DFT results

At the r²SCAN+rVV10 level, Rb₂SeI₂Br₄ (space group No. 87) shows a total magnetic moment per atom of 0.00 μ_B/atom.
At the r²SCAN level, Th(CN₂)₂ (space group No. 139) shows a total magnetic moment per atom of 0.00 μ_B/atom.
At the r²SCAN+rVV10 level, BaGeO₃ (space group No. 2) shows a total magnetic moment per atom of 0.00 μ_B/atom.
At the r²SCAN+rVV10 level, KSn4P3 (space group R-3m) shows a total magnetic moment per atom of 0.00 μ_B/atom.
According to r²SCAN, Li₂BiInS₄ (space group No. 74) has a total magnetic moment per atom of 0.00 μ_B/atom.
According to r²SCAN, Mo₄P₃Se (space group No. 187) has a total magnetic moment per atom of 0.00 μ_B/atom.
At the r²SCAN level, normal spinel Mg₂SnO₄ shows a total magnetic moment per atom of 0.00 μ_B/atom.
According to r²SCAN+rVV10, CdSb2S3I2 (space group C2/m) has a total magnetic moment per atom of 0.00 μ_B/atom.
According to r²SCAN, Li2PdH2 (space group I4/mmm) has a total magnetic moment per atom of 0.00 μ_B/atom.
At the r²SCAN level, LuPd₂Au (space group No. 139) shows a total magnetic moment per atom of 0.00 μ_B/atom.
According to HSE06, CuAlSi₂As₄ (space group No. 82) has a total magnetic moment per atom of 0.00 μ_B/atom.
According to r²SCAN+rVV10, CuI7 (space group P1) has a total magnetic moment per atom of 0.00 μ_B/atom.
According to r²SCAN+rVV10, LiSr₂CoH₆ (space group No. 225) has a total magnetic moment per atom of 0.00 μ_B/atom.
At the r²SCAN+rVV10 level, Hf₃ZnN (space group No. 63) shows a total magnetic moment per atom of 0.00 μ_B/atom.
At the r²SCAN+rVV10 level, La₂O₂Te (space group No. 164) shows a total magnetic moment per atom of 0.00 μ_B/atom.
At the HSE06+D3 level, CsBiF₄ (space group No. 4) shows a total magnetic moment per atom of 0.00 μ_B/atom.
At the r²SCAN level, MgCdSn2P4 (space group I-4) shows a total magnetic moment per atom of 0.00 μ_B/atom.
At the r²SCAN+rVV10 level, AgHg₂AsBr₂ (space group No. 122) shows a total magnetic moment per atom of 0.00 μ_B/atom.
According to r²SCAN+rVV10, AgInGeSe₄ (space group No. 82) has a total magnetic moment per atom of 0.00 μ_B/atom.
According to PBEsol, MgPtGe (space group No. 62) has a total magnetic moment per atom of 0.00 μ_B/atom.
At the r²SCAN+D4 level, Mo2PoO8 (space group P-3m1) shows a total magnetic moment per atom of 0.00 μ_B/atom.
According to r²SCAN, Li₅NCl₂ (space group No. 164) has a total magnetic moment per atom of 0.00 μ_B/atom.
According to r²SCAN, Mo₂PH (space group No. 194) has a total magnetic moment per atom of 0.00 μ_B/atom.
At the r²SCAN+rVV10 level, LiAuI₂ (space group No. 15) shows a total magnetic moment per atom of 0.00 μ_B/atom.